First-principles data

PdGa2 [#225]; RPA@r²SCAN; formation energy: -0.44 eV/atom
Fr2AgSbBr2Cl4 [#139]; PBEsol; formation energy: -1.28 eV/atom